| crystal | space group | system | method | result |
|---|---|---|---|---|
| monoclinic Ba3Pd2Cu2 | C2/m | (0 1 0)-oriented surface, 10.9 Å film | r²SCAN+SOC | average DOS within approximately ±0.2 eV of the Fermi level 0.495 states/eV per atom |
| tetragonal CoPt4Ni | P4/mmm | (1 1 0)-oriented surface, 5.7 Å film | r2SCAN meta-GGA | average DOS within approximately ±0.2 eV of the Fermi level 1.057 states/eV per atom; spin polarisation in the vicinity of the Fermi level -33.21 %; largest local spin magnetic moment μ_spin 2.357 Bohr magnetons |